1. Al2SbP (space group P-4m2): hybrid DFT (HSE06) (remark: doubtful: it includes the strain energy of another functional's geometry) E_mix (ref. AlP and AlSb, both F4̄3m) 83.90 meV atom⁻¹